DFT results

Formula; Space group; Functional; Remark; Result
HfMoO5 (hafnium molybdenum oxide); C2/c, No. 15; GGA-PBE; -; volume 17.6 Å³/atom
NaMnCl4 (sodium manganese chloride); Fdd2, No. 43; r2SCAN+U; -; calculated least direct gap 1.49 eV
Eu2(CN2)F2; P-3m1, No. 164; r²SCAN; -; "density 5.48 g/cm³; energy above competing phases 2 meV/atom; cohesive energy 5.62 eV/atom"
UZrN2 (uranium zirconium nitride); R-3m, No. 166; GGA-PBE; -; "largest atomic moment 1.22 μB; magnetisation 0.00 T; size of the spin polarisation at Fermi level 0.0 %; lead of parallel spins over the best other order -3 meV per magnetic atom"
ordered SmMg1.5Cd0.5; P4/mmm, No. 123; r²SCAN; 4f moments left out; magnetic moment 0.08 μB/atom
UO2(OH)2·H2O; Pnc2, No. 30; r2SCAN+D4; -; magnetic moment 0.00 μB/atom
intermetallic YGa; Cmcm, No. 63; GGA-PBE; -; "shear modulus 42.8 GPa; Young's modulus 106 GPa"
Cs4KAgAs2; P63/mmc; r2SCAN+rVV10; -; magnetic moment 0.00 μB/atom